Computed values

## Al2WO6 (space group P42/mnm)
HSEsol results
mean atomic volume: 9 Å^3/atom